KAlTe<sub>2</sub> (potassium aluminum telluride) (C2/c) / r2SCAN meta-GGA / bulk modulus: 14 GPa
TlIn<sub>7</sub>Te<sub>4</sub> (thallium indium telluride) (Cm) / PET-OMAD-S (machine-learned potential) / bulk modulus: 29 GPa
Pt5PdNi6 (Immm) / EAM (force field) / bulk modulus: 211 GPa
Cd1 Hg1 Mg2 Se2 Te2 (P1) / r2SCAN meta-GGA / bulk modulus: 44 GPa